According to RPBE, the (010) facet of ordered Sc0.8Al0.2N in Immm (8.9 Å thick layer) has an ionisation energy of 3.26 eV.

According to HSE06@PBE, a 2D form of GeC in P-6m2 (thickness 1 layer) has an ionisation energy of 5.25 eV.